Simulation summary

[DFT-PBEsol] Mg3AgAl3Ge2 (P-62m) (remark: without LO-TO splitting): highest Γ-point phonon frequency = 309 1/cm